According to AM05, a neutral Fe monovacancy in Fe-langasite Ba₃Fe₃Si₂TaO₁₄ (46-site supercell) (remark: not the ground state) has a total spin moment per cell of 22 Bohr magnetons and a highest spin magnetic moment among all atomic sites of 3.973 Bohr magnetons.
According to HSE, Cd substituting for Al in In2Al (C2/c) (1 in 8) (remark: doubtful) has a D(E) averaged from about 0.4 eV below to about 0.4 eV above E_F of 0.360 states/eV per atom.
According to rVV10, a sheet of Ti3VTe8 (R-3m) (1 layer) has a D(E) averaged from about 0.2 eV below to about 0.2 eV above E_F of 0.640 states/eV per atom, a near-E_F spin polarization of 40.41 % and a highest spin magnetic moment among all atomic sites of 1.434 Bohr magnetons.
At the HSE06+SOC level, BaSnF₆ (Fm-3m) shows a calculated largest spacing between adjacent energy levels near the Fermi level of 8.117 eV and a calculated highest occupied to lowest unoccupied eigenvalue gap of 8.117 eV.
According to PET-OMat-S (machine-learned potential), a neutral P-on-Al antisite (site 1 of 2) in Ga4Al2PAs5 (P1) (24-atom cell, from the pure elements) has a formation energy of 2.55 eV.
According to GGA-PBEsol, TiNi₅Cu₂ (I4/mmm) (remark: without LO-TO splitting) has a highest optical phonon frequency at Γ of 288 cm^-1.
According to r2SCAN+rVV10, Sr₂ZnPAs (P2₁/m) has a CBM effective mass of 0.55 m0.
According to GGA-PBEsol, Ti₅ZnGa₂ (C2/m) has a D(E) averaged from about 0.4 eV below to about 0.4 eV above E_F of 0.952 states/eV per atom.
At the HSE level, a S atom occupying a Cl lattice site in MgO₈Cl₂ (P2₁/c) (site fraction 1/8) shows a calculated largest spacing between adjacent energy levels near the Fermi level of 5.455 eV, a calculated highest occupied to lowest unoccupied eigenvalue gap of 2.535 eV, a total spin moment per cell of 1 Bohr magnetons and a highest spin magnetic moment among all atomic sites of 0.550 Bohr magnetons.
At the BLYP level, the (110) surface of Nb2VMo (Fm-3m) (6.7 Å film) shows a D(E) averaged from about 0.2 eV below to about 0.2 eV above E_F of 1.299 states/eV per atom.
At the LDA level, trigonal Te (P3121) shows a calculated highest occupied to lowest unoccupied eigenvalue gap of 0.000 eV.
According to HSE, the NaAgIn₂Te₄(100) surface (I-42m) (16.0 Å thick film) has a calculated bandgap of 0.97 eV.
According to r²SCAN, a (10-10) film of Y3RhGa3Sn2 (about 12 Å thick (on the ordered crystal's own axes)) has a work function Φ of 3.43 eV.
At the r2SCAN+D3(BJ)-ATM level, Y5Ga4 (C2/m) shows a D(E) averaged from about 0.4 eV below to about 0.4 eV above E_F of 0.692 states/eV per atom.
At the HISS level, As substituting for Ge (4-fold site) in LiLaGe2 (Pnma) (1 in 16) shows a D(E) averaged from about 0.4 eV below to about 0.4 eV above E_F of 0.218 states/eV per atom.
At the GGA-PBEsol level, the Ti₂NbAl₃(11-20) surface (P-3m1) (4.5 Å thick film) shows a surface formation energy of 1.75 J m-2.